the reaction MoH* → Mo* + H* on Mo(111) was studied in harmonic transition-state theory on r²SCAN+rVV10//rev-vdW-DF2 (remark: the same calculation in rev-vdW-DF2 missed its lab check on barriers), where its decadic logarithm of the forward rate coefficient in s⁻¹ at 200 °C equals 10.4, its decadic logarithm of the forward rate coefficient in s⁻¹ at 300 °C equals 10.9, its decadic logarithm of the forward rate coefficient in s⁻¹ at 400 °C equals 11.2 and its log10 of the reverse rate constant in s⁻¹ at 300 °C, per site at unit coverages equals 11.3.
the reaction Ru(CH2CHCHCH2)(PhEt)* → Ru(CH2CHCHCH2)* + PhEt* on Ru(0001) precovered with 7.5 H per nm² (1.59 nm² cell, PhEt: ethylbenzene) was studied in harmonic transition-state theory on optB88-vdW//rev-vdW-DF2 (remark: the same calculation in rev-vdW-DF2 missed its lab check on clean surfaces' barriers; the barrier may be far too high, as the path may not begin at the reactant's lowest pose; may be too fast, as any rise to the separated fragments isn't counted), where its decadic logarithm of the forward rate coefficient in s⁻¹ at 200 °C equals 9.0, its decadic logarithm of the forward rate coefficient in s⁻¹ at 300 °C equals 9.6, its decadic logarithm of the forward rate coefficient in s⁻¹ at 400 °C equals 10.1 and its base-10 logarithm of the reaction probability per incident gas molecule at 300 °C, if not blocked by the layer equals 0.0.
the reaction CH3CH2CHC* → CH2CH2CHC* + H* on Ir(211) was studied in harmonic transition-state theory on r²SCAN+rVV10//rev-vdW-DF2 (remark: the same calculation in rev-vdW-DF2 missed its lab check on barriers), where its decadic logarithm of the forward rate coefficient in s⁻¹ at 200 °C equals 9.8, its decadic logarithm of the forward rate coefficient in s⁻¹ at 300 °C equals 10.3, its decadic logarithm of the forward rate coefficient in s⁻¹ at 400 °C equals 10.6 and its log10 of the reverse rate constant in s⁻¹ at 300 °C, per site at unit coverages equals 5.4.
Within harmonic transition-state theory on r²SCAN+rVV10//rev-vdW-DF2, BH₂* dissociation to BH* + H* at the (211) surface of rhodium (remark: the same calculation in rev-vdW-DF2 missed its lab check on barriers; the slab's lower magnetic state isn't used) is found to have a decadic logarithm of the forward rate coefficient in s⁻¹ at 200 °C of 12.9, a decadic logarithm of the forward rate coefficient in s⁻¹ at 300 °C of 12.9, a decadic logarithm of the forward rate coefficient in s⁻¹ at 400 °C of 13.0 and a log10 of the reverse rate constant in s⁻¹ at 300 °C, per site at unit coverages of 7.9.